Computed values

At the GFN1-xTB (tight binding) level, 2H-NbS2 (P63/mmc) (remark: doubtful: it relaxed to a cell whose proportions differ from the given one's by over 8%) shows a density of states within about 0.4 eV of the Fermi level of 1.017 states/eV per atom.
According to r2SCAN+SOC, AlIrTcTa (F4̄3m) has a density of states within about 0.4 eV of the Fermi level of 0.047 states/eV per atom.